Calculated properties

crystal	symmetry	case	functional	remark	result
CdZn2SSe2	I-4m2	-	PET-OMAD-S (machine-learned potential)	-	elastic constant C44 32.21 GPa; Poisson's ratio (Voigt–Reuss–Hill average) 0.328; polycrystalline longitudinal elastic wave velocity vl 4.261 km s⁻¹; aggregate shear-wave velocity VS 2.154 km s⁻¹; elastic Debye temperature θD 252.8 K
rubidium silver titanium fluoride (RbAgTiF6)	P312, #149	-	r²SCAN+D3(BJ)-ATM	without LO-TO splitting	highest phonon wavenumber at q = 0 (without LO–TO splitting) 593 cm^-1
BeCd2STe2	Cm, #8	-	GGA-PBEsol	without LO-TO splitting	highest phonon wavenumber at q = 0 (without LO–TO splitting) 555 cm^-1
intermetallic Hg7Sn	Fm-3m, #225	-	HSE	-	average volume per atom 25 Å³ per atom
MgCN2	P63/mmc, #194	-1.2% uniaxial strain along [1-100]	GGA-PBEsol	-	average volume per atom 11 Å³ per atom
intermetallic YScRhNi	F-43m, #216	-	GGA-PBEsol	-	elastic constant C44 38.50 GPa; isotropically averaged Drude plasma energy 5.607 eV; (ρλ)_avg over directions 9.551 10⁻¹⁶ Ω m²; Poisson's ratio (Voigt–Reuss–Hill average) 0.358; polycrystalline longitudinal elastic wave velocity vl 4.877 km s⁻¹; aggregate shear-wave velocity VS 2.291 km s⁻¹
Zn4AsPN6	Cm	+2% biaxial strain in the (010) plane, other dimensions held	r²SCAN	-	calculated smallest direct gap 2.564 eV
intermetallic BaGa3Al	I4mm, #107	-	MS2	-	formation energy per atom -0.4 eV/atom
FrRbNa2OBr2	I4mm, #107	-	LDA	doubtful	harmonic mean of the directional hole effective masses 1.291 m_0
SiS2	P42/nmc	on the lattice of GeS2	LDA	-	calculated smallest direct gap 1.487 eV
intermetallic PdAl3	P21/m, #11	-	r²SCAN	-	bulk resistivity at room temperature 12 μΩ·cm
ordered Mg0.2Zn0.8S0.2Te0.8	I-4, #82	-	PBEsol+D3(BJ)	doubtful: it includes the strain energy of another functional's geometry	formation energy per atom -0.5 eV/atom